Calculated properties

HSE run on AgAlS2O8 (C2/m) finished: D_calc = 3.517 g/cm³, mean distance to the closest neighbouring atom = 1.556 Å, a = 8.045 Å, lattice constant b = 5.019 Å, cell length c = 7.662 Å, lattice angle β of the conventional cell = 86.23 °
r²SCAN run on Nb5Cr4Al (P4/mmm, #123), V_Cr⁰ center (site 1 of 2), cell size N_atoms = 40 finished: density of states N(E) averaged over approximately E_F ± 0.4 eV = 0.888 states/eV per atom
PET-OMAD-S (machine-learned potential) run on Ti4N5 (I4/m, #87) finished: mean atomic volume = 9.9 A^3/atom
r²SCAN run on Co4B6O13 (I-43m, #217), Cu_Co center, substitution level 1/8 (remark: not the ground state) finished: substitution energy = 1.34 eV
MACE-MPA-0 (machine-learned potential) run on LaRh4Sn6 (I-42m, #121), Pb_Sn center (site 1 of 2), substitution level 1/18 finished: substitution energy = 0.72 eV
HSE run on Ca2Ni (Cmcm, #63), (001) face, d_slab = 11.9 Å finished: density of states N(E) averaged over approximately E_F ± 0.2 eV = 0.605 states/eV per atom
HSE run on Mo5Al3 (I4/mcm, #140), (001) face, d_slab = 11.1 Å finished: calculated band gap E_g = 0.00 eV
rVV10+SOC run on manganese ditelluride (P-3m1, #164), two-dimensional crystal, 2 ML finished: density of states N(E) averaged over approximately E_F ± 0.2 eV = 0.674 states/eV per atom, largest atomic spin magnetic moment = 3.041 μ_B, maximum absolute local orbital moment = 0.072 μ_B
GGA-PBEsol run on KIBr6 (C2/m, #12), Cs_K center, substitution level 1/4 finished: substitution energy = -0.24 eV
GGA-PBEsol run on Sc8As3Se4 (C2/m), Sn substituting for As (site 2 of 2), 1 in 6 finished: substitution energy = 2.07 eV
GGA-PBEsol run on RuIr (P-3m1, #164), (10-10) face, d_slab = 4.7 Å finished: workfunction = 5.29 eV
N12 run on MoSi2-type Ti2Pd (I4/mmm), Ag substituting for Ti, 1 in 18 (remark: doubtful: it includes the strain energy of another functional's geometry) finished: substitution energy = 1.11 eV